Simulation summary

According to DFT-PBEsol, BiBaAsB2O7 (space group R3) (remark: doubtful: the cell and its end members may not have kept one structure) has an energy of mixing from BaAs2B2O7 and BaBi2B2O7 in the R32 structure of -3.354 meV/atom.